Task: estimate the DFT-PBEsol result for F/Si(111) at +0.6% strain (remark: counted from the hydrogen-terminated face).
Answer: surface stress change -0.367 N/m

Q: What does DFT-PBEsol give for diamond (111) with mixed Cl/F/H termination (1/3 ML each) (remark: counted from the hydrogen-terminated face)?
A: The surface stress change is -3.62 N/m.

Q: What does VASP (PBE) give for ⅓ H + ⅓ NC + ⅓ OH on the Si face of 3C-SiC(111) (remark: counted from the hydrogen-terminated face)?
A: The surface stress change is -0.491 N/m.

Task: estimate the DFT code (LDA) result for I/OLi-functionalized Ge(111) (I:OLi = 2:1, ε = −2%) (remark: counted from the hydrogen-terminated face).
Answer: surface stress change -0.872 N/m

Q: What does DFT-PBEsol give for zinc-blende SiC(111) (Si face, θ_F = ⅔ ML, θ_H = ⅓ ML) under an applied strain of −1.5% (remark: counted from the hydrogen-terminated face)?
A: The surface stress change is -0.115 N/m.

Task: estimate the VASP (PBE) result for the Si(111) surface with 2/3 ML CH3 and 1/3 ML Br at a strain of −2% (remark: counted from the hydrogen-terminated face).
Answer: surface stress change -0.603 N/m

Task: estimate the DFT-PBEsol result for ⅔ H + ⅓ OH on diamond (111) at −0.5% strain (remark: counted from the hydrogen-terminated face).
Answer: surface stress change -0.320 N/m

Q: What does our DFT code (LDA) give for Ge(111) with coverages θ_F = 2/3 and θ_P = 1/3 at strain ε = −2% (remark: counted from the hydrogen-terminated face)?
A: The surface stress change is 1.42 N/m.

Q: What does our DFT code (LDA) give for C-face 3C-SiC(111) terminated with 2/3 ML CN and 1/3 ML CH3 under −3% strain (remark: counted from the hydrogen-terminated face)?
A: The surface stress change is -3.33 N/m.

Task: estimate the DFT-PBEsol result for Si(111) with mixed H/I/OCH3 termination (1/3 ML each) under −1.5% strain (remark: counted from the hydrogen-terminated face).
Answer: surface stress change -0.268 N/m

Q: What does DFT-PBEsol give for the Ge(111) surface with 2/3 ML As and 1/3 ML CN (remark: counted from the hydrogen-terminated face)?
A: The surface stress change is 1.98 N/m.

Task: estimate the DFT-PBEsol result for the +3% strained C-terminated 3C-SiC(111) surface functionalized with ⅔ NC and ⅓ P (remark: counted from the hydrogen-terminated face).
Answer: surface stress change -5.20 N/m

Task: estimate the DFT-PBEsol result for Si-face 3C-SiC(111) terminated with 2/3 ML CN and 1/3 ML Cl (remark: counted from the hydrogen-terminated face).
Answer: surface stress change -2.75 N/m

Q: What does our DFT code (LDA) give for (111)-oriented diamond with surface coverages of ⅓ CF3 and ⅔ H under an applied strain of −2.5% (remark: counted from the hydrogen-terminated face)?
A: The surface stress change is -4.74 N/m.

Q: What does our DFT code (LDA) give for Si(111) with 1/3 ML each of Br, OCH3 and OH under −1.5% strain (remark: counted from the hydrogen-terminated face)?
A: The surface stress change is 0.193 N/m.

Q: What does VASP (PBE) give for zinc-blende SiC(111) (Si face, θ_F = ⅔ ML, θ_Cl = ⅓ ML) under an applied strain of +2.5% (remark: counted from the hydrogen-terminated face)?
A: The surface stress change is -0.430 N/m.

Task: estimate the DFT-PBEsol result for the Si(111) surface strained by +3% with CF3 groups, F atoms and N atoms each occupying one third of the sites (remark: counted from the hydrogen-terminated face).
Answer: surface stress change 4.72 N/m

Task: estimate the DFT-PBEsol result for Ge(111) terminated with 2/3 ML CH3 and 1/3 ML SiH3 under −1% strain (remark: counted from the hydrogen-terminated face).
Answer: surface stress change -0.313 N/m

Task: estimate the DFT code (LDA) result for Si-face 3C-SiC(111) terminated with 2/3 H and 1/3 SH (remark: counted from the hydrogen-terminated face).
Answer: surface stress change -0.180 N/m

Q: What does DFT-PBEsol give for H/SH-functionalized Si(111) (H:SH = 2:1, ε = −2.3%) (remark: counted from the hydrogen-terminated face)?
A: The surface stress change is 0.119 N/m.

Task: estimate the DFT-PBEsol result for the Si(111) surface with 2/3 ML H and 1/3 ML SiH3 (remark: counted from the hydrogen-terminated face).
Answer: surface stress change 0.0610 N/m

Task: estimate the DFT code (LDA) result for the −0.5% strained Si-terminated 3C-SiC(111) surface functionalized with ⅔ CN and ⅓ Sb (remark: counted from the hydrogen-terminated face).
Answer: surface stress change -5.18 N/m